Crystal; Symmetry; Method; Calculated minimum direct band gap [eV]
NbVO5; Cm; PBE0+D3(BJ)-ATM; 4.324